At the r2SCAN+rVV10 level, the (0001) surface of CaIn2S4 (R-3m) shows an ionization energy of 5.91 eV.
At the r2SCAN+rVV10 level, monoclinic Ca<sub>2</sub>SbN<sub>3</sub>(10-1) surface (C2/m, No. 12) shows an ionization energy of 3.86 eV.
At the DFT-r2SCAN level, the (11-1) surface of Sr2ErNbO6 (C2/m) (remark: 4f levels left out) shows an ionization energy of 4.66 eV.
According to DFT-r2SCAN, orthorhombic Ca<sub>2</sub>CO<sub>4</sub>(111) surface (Pnma, No. 62) has an ionization energy of 5.58 eV.